Calculated properties

[r2SCAN] Zr2NiGa8 in P4/mmm: L* value = 79, CIELAB a* = 1, b* value = 0.00, CIELAB chroma C* = 1